{"compound": "EuNi2Ga3", "space_group": "Cmcm", "method": "DFT (r2SCAN)", "elastic stiffness constant C11 [GPa]": 130, "elastic stiffness constant C12 [GPa]": 79.3, "elastic stiffness constant C13 [GPa]": 57.2, "elastic stiffness constant C22 [GPa]": 174, "elastic stiffness constant C23 [GPa]": 69.6, "elastic stiffness constant C33 [GPa]": 193}
{"compound": "Rb2CeAcSe4", "space_group": "P2/m", "method": "r2SCAN+rVV10", "principal EFG component V_zz at the Ac site [×10²¹ V/m²]": 12.0, "Ac quadrupolar asymmetry parameter η_Q": 0.32}
{"compound": "ScNi4Al3", "space_group": "R-3m", "method": "DFT (r2SCAN)", "calculated bandgap [eV]": 0.00}
{"compound": "Hf5In2Al", "space_group": "I4/mmm", "method": "DFT (r2SCAN)", "average interband dielectric loss factor ε″ over the 800–2500 nm band": 37}
{"compound": "LaRuGe", "space_group": "P4/nmm", "method": "DFT (r2SCAN)", "elastic shear modulus [GPa]": 36.7, "modulus of elasticity in tension [GPa]": 94.5, "Poisson ratio (ν)": 0.29, "mass density [g/cc]": 7.80, "bulk modulus −V(∂P/∂V) [GPa]": 67.6, "universal anisotropic index": 2.4}
{"compound": "HfCo4Al", "space_group": "F-43m", "method": "DFT (r2SCAN)", "ε_2 at 3 eV excluding the intraband (Drude) term": 18, "ε_2 at 5 eV excluding the intraband (Drude) term": 11}
{"compound": "Y3Au4Al2", "space_group": "C2/m", "method": "DFT (r2SCAN)", "DOS at E_F [per eV per atom]": 0.46}
{"compound": "Na2TlIn6", "space_group": "R-3m", "method": "DFT (r2SCAN)", "mean Bader charge on sodium atoms [e]": 0.81, "mean Bader charge on thallium atoms [e]": -0.06, "mean Bader charge on indium atoms [e]": -0.26}
{"compound": "FeMoF5", "space_group": "C2/c", "method": "r2SCAN+U", "magnetic moment on the iron atom [Bohr magnetons]": 3.37, "magnetic moment on the molybdenum atom [Bohr magnetons]": -1.73}
{"compound": "C7H12O10PbS", "space_group": "P-1", "method": "hybrid DFT (HSE06)", "calculated E_g (direct) [eV]": 4.44, "calculated electronic band gap E_g with SOC included [eV]": 4.28, "calculated minimum direct band gap with spin-orbit coupling [eV]": 4.40}
{"compound": "MnPt8", "space_group": "Immm", "method": "DFT (r2SCAN)", "remark": "metallic, and in good metals electrons carry most of the heat", "bulk/shear modulus ratio": 3.20, "longitudinal acoustic velocity [km s⁻¹]": 4.26, "transverse elastic wave velocity v_t [km s⁻¹]": 2.00, "average sound velocity [km s⁻¹]": 2.25, "T_Debye [K]": 271, "κ_min [W/m-K]": 0.75}
{"compound": "BiIn4Te3", "space_group": "I4/mmm", "method": "r2SCAN+rVV10", "⟨V_Bader⟩(Bi) [Å³]": 35.2, "⟨V_Bader⟩(In) [Å³]": 23.3, "⟨V_Bader⟩(Te) [Å³]": 36.3}
{"compound": "MgReF6", "space_group": "R-3", "method": "DFT (r2SCAN)", "total magnetic moment per atom [μB per atom]": 0.38}
{"compound": "YNi2Al", "space_group": "Pmmn", "method": "DFT (r2SCAN)", "ε_2 at 0.5 eV excluding the intraband (Drude) term": 69, "ε_2 at 0.75 eV excluding the intraband (Drude) term": 45, "ε_2 at 1 eV excluding the intraband (Drude) term": 33, "ε_2 at 1.25 eV excluding the intraband (Drude) term": 26, "ε_2 at 1.5 eV excluding the intraband (Drude) term": 22, "ε_2 at 2 eV excluding the intraband (Drude) term": 15}
{"compound": "ZrNiZn2", "space_group": "Pmmn", "method": "DFT (r2SCAN)", "bare plasma frequency ω_pl [eV]": 3.97, "Fermi velocity v_F (rms) [×10⁵ m/s]": 3.99, "resistivity–mean free path product (ρλ) [×10⁻¹⁶ Ω m²]": 13.1, "minimum plasma frequency [eV]": 3.29, "maximum plasma energy ħω_p [eV]": 4.31, "ρ × λ (best axis) [×10⁻¹⁶ Ω m²]": 11.3}
{"compound": "C11H12N4", "space_group": "P-1", "method": "r2SCAN+rVV10", "shortest H–N bond length [Å]": 1.02, "shortest C–H bond length [Å]": 1.08, "shortest C–N bond length [Å]": 1.29, "shortest C–C bond length [Å]": 1.38}
{"compound": "NiZn2Al", "space_group": "P6_3/mmc", "method": "DFT (r2SCAN)", "formation energy from the elements [eV/atom]": -0.28}
{"compound": "Ta4Nb3Ru", "space_group": "P4/mmm", "method": "DFT (r2SCAN)", "bare plasma frequency ω_pl [eV]": 6.26, "Fermi velocity v_F (rms) [×10⁵ m/s]": 5.27, "resistivity–mean free path product (ρλ) [×10⁻¹⁶ Ω m²]": 7.18, "minimum plasma frequency [eV]": 4.00, "maximum plasma energy ħω_p [eV]": 7.13, "ρ × λ (best axis) [×10⁻¹⁶ Ω m²]": 5.54}
{"compound": "Ni6RuPt", "space_group": "P4/mmm", "method": "DFT (r2SCAN)", "bulk modulus B_0 [GPa]": 220}
{"compound": "NbW2B4", "space_group": "Immm", "method": "DFT (r2SCAN)", "remark": "metallic, and in good metals electrons carry most of the heat", "bulk/shear modulus ratio": 1.53, "longitudinal acoustic velocity [km s⁻¹]": 7.20, "transverse elastic wave velocity v_t [km s⁻¹]": 4.26, "average sound velocity [km s⁻¹]": 4.72, "T_Debye [K]": 655, "κ_min [W/m-K]": 1.9}
{"compound": "Tb3Au3Ga8", "space_group": "Immm", "method": "DFT (r2SCAN)", "elastic shear modulus [GPa]": 42.8, "modulus of elasticity in tension [GPa]": 112, "Poisson ratio (ν)": 0.31, "mass density [g/cc]": 10.3, "bulk modulus −V(∂P/∂V) [GPa]": 98.4, "universal anisotropic index": 0.22}
{"compound": "C24H26O6S2", "space_group": "P-1", "method": "r2SCAN+rVV10", "formation energy from the elements [eV/atom]": -0.24}
{"compound": "Cs2PbNiCl6", "space_group": "Fm-3m", "method": "hybrid DFT (HSE06)", "size of the largest magnetic moment inside any nickel atomic sphere [Bohr magnetons]": 1.68}
{"compound": "Ag6InSn", "space_group": "P-6m2", "method": "DFT (r2SCAN)", "atomic volume [A^3/atom]": 18.6}
{"compound": "Y3RuGa3Sn2", "space_group": "P-62m", "method": "DFT (r2SCAN)", "ε_2 at 0.5 eV excluding the intraband (Drude) term": 21, "ε_2 at 0.75 eV excluding the intraband (Drude) term": 20, "ε_2 at 1 eV excluding the intraband (Drude) term": 24, "ε_2 at 1.25 eV excluding the intraband (Drude) term": 21, "ε_2 at 1.5 eV excluding the intraband (Drude) term": 28, "ε_2 at 2 eV excluding the intraband (Drude) term": 17}
{"compound": "Ba2HfIrO6", "space_group": "Fm-3m", "method": "DFT (r2SCAN)", "magnetic moment on the iridium atom [Bohr magnetons]": 0.45, "magnetic moment on the oxygen atom [Bohr magnetons]": 0.07}
{"compound": "CsNaTe", "space_group": "P4/nmm", "method": "r2SCAN+rVV10", "elastic stiffness constant C11 [GPa]": 31.4, "elastic stiffness constant C12 [GPa]": 7.1, "elastic stiffness constant C13 [GPa]": 13.8, "elastic stiffness constant C33 [GPa]": 25.6, "elastic stiffness constant C44 [GPa]": 4.8, "elastic stiffness constant C66 [GPa]": 13.4}
{"compound": "Y3Ru3InGa8", "space_group": "Pm-3m", "method": "DFT (r2SCAN)", "lightness in the CIE L*a*b* color space": 78, "colour parameter a*": -2, "CIELAB b*": 3, "C* (CIELAB color)": 4}
{"compound": "LaFe2Br8", "space_group": "Cm", "method": "hybrid DFT (HSE06)", "calculated bandgap [eV]": 1.70}
{"compound": "Cr3Co5", "space_group": "Cmmm", "method": "DFT (r2SCAN)", "lightness in the CIE L*a*b* color space": 82, "colour parameter a*": 1, "CIELAB b*": -2, "C* (CIELAB color)": 3}
{"compound": "BaSrBiNbO6", "space_group": "P222", "method": "r2SCAN shifted to the HSE06 gap", "index of refraction along a at a wavelength of 589 nm": 2.33, "index of refraction for b-polarized light (589 nm)": 2.29, "n_c(589 nm)": 2.32}
{"compound": "C12H9ClN2O", "space_group": "P-1", "method": "r2SCAN+rVV10", "⟨V_Bader⟩(C) [Å³]": 9.9, "⟨V_Bader⟩(H) [Å³]": 5.9, "⟨V_Bader⟩(O) [Å³]": 17.0, "⟨V_Bader⟩(N) [Å³]": 14.0, "⟨V_Bader⟩(Cl) [Å³]": 31.7}